HSE06 on r2SCAN geometries predicts that an O atom (bonded to 2 In and 2 Ga; 3.30 Å from the defect) at an O vacancy (charge 0; the missing O was bonded to 1 In, 1 Ga and 1 Zn; nearest metals Ga at 1.4 Å, Zn at 2.0 Å, In at 2.0 Å, In at 3.3 Å and Zn at 3.4 Å) in a-In–Ga–Zn–O with cation ratio In:Ga:Zn = 2:3:1 (remark: such values missed their lab check; a learned potential made the glass) has a quadrupole coupling C_Q of ¹⁷O of 1.94 MHz.

ωB97M-V//ωB97X-D3(BJ) gives gaseous GaCl (name: gallium monochloride) (remark: not checked against measurements) an adiabatic ionization energy of 9.92 eV, an adiabatic electron affinity of 0.16 eV and an anion vertical detachment energy of 0.26 eV.

transition-state theory on optB88-vdW//r2SCAN+rVV10 predicts that triisobutylaluminium adsorbed on clean (0001) surface of ruthenium (1.57 nm² cell) (remark: not checked against measurements) has a Arrhenius activation energy of molecular desorption (250 °C) of 2.67 eV, a log10 of the rate constant of molecular desorption in s⁻¹ (150 °C) of -11.6, a log10 of the rate constant of molecular desorption in s⁻¹ (250 °C) of -5.5, a log10 of the rate constant of molecular desorption in s⁻¹ (350 °C) of -1.4 and a log10 of the rate constant of molecular desorption in s⁻¹ (450 °C) of 1.6.

LAK with a full core hole on r2SCAN geometries gives an O atom (of a hydroxyl; neighbours Zn at 1.91 Å (which has 4 O), Ga at 2.13 Å (5 O), In at 2.31 Å (6 O); H at 0.979 Å; 0.98 Å from the defect) at interstitial H (charge +1; as a hydroxyl; nearest metals Zn at 2.2 Å, In at 2.5 Å, In at 2.6 Å, Ga at 2.6 Å and In at 2.7 Å) in am-InGaZnO4 (remark: such values missed their lab check; a learned potential made the glass) a shift of the onset of the O K-edge absorption (relative to the same atom without the defect) of 2.17 eV and a shift of the centroid of the O K-edge absorption (relative to the same atom without the defect) of 0.74 eV.